Formula  System  Functional  Remark  Δμ per cell on adsorption (positive for positive end outward) [e Å]  Zero-point vibrational energy correction to E_ads [eV]  Harmonic adsorption entropy at 250 °C and 1 bar [J/(mol K)]
amorphous Si3N4 with 4.3 NH2 and 4.3 NH per nm²  H2O adsorbed on a full inhibitor layer of benzenethiol (bound by PhSH + NH2* → C6H5S* + NH3; 3.4 per nm²), 1.16 nm² cell  r²SCAN+rVV10  one patch of a glass that a learned potential made; the slab has a lower form  0.07  0.09  -146